Crystal & Space group & System & Method & Result \\
\hline
Ag$_{5}$BrI$_{4}$ & I4/mmm & +2% biaxial strain in (110), no Poisson relaxation & HSE06 & calculated band gap E$_{g}$ 1.9 eV \\
In$_{2}$GeS & R-3m & - & HSE06 & bulk modulus B 61 GPa \\